DFT results

Within r²SCAN with half a core hole, the O atom (of those within 4 Å) whose 1s level changes most at an O vacancy (charge 0) in amorphous InGaZnO4 of low density (5.53 g/cm³) (remark: such values missed their lab check; a learned potential made the glass; some sites may ionize in a larger cell; some sites include a lasting rearrangement of the glass) is found to have an onset of the O K-edge absorption (where the cross-section reaches 0.25 Mb, with 1 eV broadening, calibrated to ZnO's measured peak, mean over 32 sites) of 531.80 eV, an onset of the O K-edge absorption (where the cross-section reaches 0.25 Mb, with 1 eV broadening, calibrated to ZnO's measured peak, lowest of 32 sites) of 530.64 eV, an onset of the O K-edge absorption (where the cross-section reaches 0.25 Mb, with 1 eV broadening, calibrated to ZnO's measured peak, highest of 32 sites) of 532.82 eV, a scatter (1σ) of the onset of the O K-edge absorption (over 32 sites) of 0.60 eV, an onset of the O K-edge absorption (where the cross-section reaches 0.25 Mb, with 1 eV broadening, calibrated to ZnO's measured peak, mean over the 5 sites where it's bonded to 2 Ga and 1 Zn) of 532.37 eV and an onset of the O K-edge absorption (where the cross-section reaches 0.25 Mb, with 1 eV broadening, calibrated to ZnO's measured peak, mean over the 5 sites where it's bonded to 2 In and 1 Ga) of 531.32 eV.